DD-RSH-CAM run on rhombohedral LaAlO3 in R-3c, Ca on Al's site finished: shortest Ca–O bond length, q = +1 = 2.11 angstrom, off-center displacement of Ca (charge state +1) = 0.09 angstrom, shortest Ca–O bond length, q = 0 = 2.11 angstrom, off-center displacement of Ca (charge state 0) = 0.06 angstrom, shortest Ca–O bond length, q = -1 = 2.12 angstrom, off-center displacement of Ca (charge state -1) = 0.00 angstrom